Computed values

cobalt disilicide [Fm-3m], freestanding 1.13-nm-thick (110)-oriented thin film, 6 layers of atoms, upper face decorated with ordered nitrogen adatoms at an areal density of 5 nm⁻² by RPBE on rescaled r2SCAN geometries => electronic density of states D(E$_F$) per atom of the conducting material 0.492 states/(eV atom)
niobium trialuminide [I4/mmm], Sn diffusion by exchange with a vacancy, occupying the Al lattice site, associated with a missing Al atom by optB86b-vdW on r2SCAN geometries (remark: the same calculation in r2SCAN missed its lab check) => Q at fixed vacancy concentration 0.52 eV
4H-silicon carbide [P6$_3$mc], pair made of C-site N and Si-site As, energetically preferred configuration in each charge state by HSE06 (remark: not checked against measurements) => V$_{rel}$ (q = 0) 5.2 Å^3, biaxial strain coefficient of the formation energy, (001) plane, tensile strain positive, charge state q = 0 -195 meV/%, dE_f/dε for uniaxial stress ∥ [100] (ε > 0 in tension, q = 0, min. over orientations) -129 meV/%, highest slope of formation energy vs. tensile strain among defect orientations, uniaxial stress along [100], charge 0 26 meV/%
amorphous indium gallium zinc oxide with an atomic ratio of In:Ga:Zn = 3:2:1, Zn atom (bonded to 4 O; 2.64 Å from the defect) at interstitial H (charge -1; as a hydroxyl; nearest metals In at 2.6 Å, Zn at 2.6 Å, In at 2.7 Å, Ga at 2.8 Å and Ga at 3.0 Å) by r2SCAN (remark: not checked against measurements; a learned potential made the glass; it may ionize in a larger cell; metals trap two of the electrons, and in HSE06 such forms are almost never as stable as charge +1; without the cell's charged background, about 0.2 eV higher per unit of positive charge; with the core hole its sign may differ) => ΔE$_B$(Zn 1s, initial state) with respect to the pristine-film Zn average -0.34 eV, defect-induced initial-state shift in the Zn 1s binding energy of the same atom -0.20 eV